First-principles data

Bi4Pb7Se13 in C2/m / DFT-LDA / directional harmonic mean hole mass ⟨1/mh*⟩⁻¹ 1.108 mₑ
CO2 in P6222, at 6 GPa / DFT-LDA (remark: doubtful) / directional harmonic mean hole mass ⟨1/mh*⟩⁻¹ 1.554 mₑ